DFT results

We ran r²SCAN on Co3SiTa2 (space group Cmcm, orthorhombic) and found that its density is 12.52 g/cm³, its energy relative to competing phases is 21 meV atom⁻¹, its cohesive energy is 6.18 eV/atom and its total DOS at the Fermi energy is 0.91 per eV per atom.

We ran r²SCAN on a (102)-oriented surface of Al2CoFe (space group P4/mmm, tetragonal) and found that its surface energy is 2.17 J/m2.

When AsCs3F9InMn3 (space group P-42_1m, tetragonal) is calculated with r²SCAN, the maximum on-site magnetic moment is 4.28 μB, the magnetization is 0.00 T and the energy of the lowest non-ferromagnetic order relative to the ferromagnetic state is -28 meV per magnetic atom.

When Na2NiH6 (space group Fm-3m) is calculated with r2SCANh, the calculated band gap Eg is 4.11 eV.